First-principles data

When Ni5Cu in P4/mmm is calculated with PET-OMat-S (machine-learned potential), the volume per atom is 11 Å³/atom. We ran BEEF-vdW on Zr₂Nb₂Pd (101) in I4/mmm (9.8-Å-thick slab) and found that its calculated band gap is 0.0 eV. We ran r2SCAN meta-GGA on neutral Ga on the Ba site (Ga_{Ba}) in Ba₂Pt₄Ga₃Sb in C222 (relative to the pure elements, supercell of 30 atoms) and found that its formation energy E_f is 3.4 eV. We ran r2SCAN meta-GGA on C substituting for N (next to 3 Zr) in Zr3Si3N8 in R3 (1 in 16) and found that its a is 9.249 Å, its lattice constant c is 6.710 Å, its average of the 3 shortest interatomic distances from the doping site is 2.093 Å and its relative change in mean atomic volume is 0.066 %. When Mo replacing Mn (Mo_{Mn}) in Hf₂MnB₂ in P4/mbm (sublattice concentration 1/6) is calculated with optB88-vdW, the density of states N(E) averaged over approximately E_F ± 0.4 eV is 0.445 states/eV per atom. When Al replacing Ga (Al_{Ga}) (site 1 of 4) in ordered GaP₀.₇₅As₀.₂₅ in Pm (sublattice concentration 1/16) is calculated with r2SCAN+rVV10 (remark: doubtful: it includes the strain energy of another functional's geometry), the substitution energy is -0.1 eV. We ran HSE06 hybrid DFT on Te replacing Al (Te_{Al}) in MgAl₂O₄ in I4₁/amd (sublattice concentration 1/8) and found that its a is 5.814 Å, its lattice constant c is 8.323 Å, its average of the 6 shortest interatomic distances from the doping site is 2.250 Å and its relative change in mean atomic volume is 6.616 %. When Hf₂NiZnN in P4/nmm is calculated with HSE12, the calculated band gap is 0.0 eV. We ran DFT (PBEsol) on CsAsH (010) in C2/m (14.1-Å-thick slab) and found that its VBM depth below vacuum is 2.6 eV. When a neutral H interstitial (Hᵢ) in CuP₂O₄H₄ in P2₁/c (relative to the pure elements, supercell of 44 atoms) is calculated with r2SCAN+D4 (remark: doubtful: it includes the strain energy of another functional's geometry), the formation energy E_f is 0.5 eV. When a sheet of InSbSe3 in P3m1 (1 layer) is calculated with N12-SX (remark: doubtful), the VBM depth below vacuum is 5.4 eV. When neutral P on the As site (P_{As}) in ordered CsSrP₀.₅As₀.₅ in P4mm (relative to the pure elements, supercell of 24 atoms) is calculated with PET-OMat-S (machine-learned potential), the formation energy E_f is 0.2 eV. When B replacing O (B_{O}) (site 2 of 3) in Fe₃O₄ in Amm2 (sublattice concentration 1/24) is calculated with DFT (PBEsol) (remark: doubtful: it relaxed to a cell whose proportions differ from the given one's by over 8%), the substitution energy is 4.2 eV. We ran DFT (PBEsol) on HfZrCSi (110) in P4/mmm (7.5-Å-thick slab) and found that its specific surface energy is 1.1 J/m2. We ran rev-vdW-DF2 on WTiSi₂C₄ in P3m1 and found that its calculated band gap is 0.0 eV. When CoPt₂Ni₄ in C2/m is calculated with MACE-MPA-0 (machine-learned potential), the volume per atom is 13 Å³/atom. We ran MS-PBEl on Bi replacing Si (Bi_{Si}) (9-fold site) in Ta₅Si₃ in Fmmm (sublattice concentration 1/12) (remark: doubtful: it includes the strain energy of another functional's geometry) and found that its substitution energy is 4.8 eV. When δ-AuSn in P6₃/mmc is calculated with MS0, the density of states N(E) averaged over approximately E_F ± 0.4 eV is 0.310 states/eV per atom. We ran WC on a neutral Cs interstitial (Csᵢ) in CsC₂O₂ in C2/m (40-site supercell) and found that its total spin moment per cell is 1 μ_B and its maximum site-projected spin moment is 0.136 μ_B. When Pd replacing Co (Pd_{Co}) (next to 9 Co and 3 Ni) in Co₃Ni₃Cu in R3m (doped with 16.7% palladium) is calculated with r2SCAN meta-GGA, the density of states N(E) averaged over approximately E_F ± 0.4 eV is 0.941 states/eV per atom, the electron spin polarization in an energy window around E_F is -68.79 %, the total spin moment per cell is 13.56 μ_B and the maximum site-projected spin moment is 2.032 μ_B. We ran r2SCAN meta-GGA on NbRh₅ (100) in Cmmm (7.7-Å-thick slab) and found that its average nearest-neighbor distance is 2.618 Å, its distance between the top and bottom atomic planes of the slab is 5.662 Å and its minimum distance between any two atoms is 2.578 Å. When a (11-20) film of LaIrAs2 (about 10 Å thick (on the ordered crystal's own axes), with Pr for the outermost La) is calculated with DFT (PBEsol), the WF is 3.9 eV. We ran r2SCAN meta-GGA on BaAu2GaGe in P4/nmm and found that its a is 4.627 Å, its lattice constant c is 10.59 Å, its density ρ is 9.867 g/cm³, its average nearest-neighbor distance is 2.827 Å and its minimum distance between any two atoms is 2.655 Å. We ran HISS+SOC on Pb₂PdCl₆ (001) in P2₁/c (8.1-Å-thick slab) and found that its VBM depth below vacuum is 8.1 eV.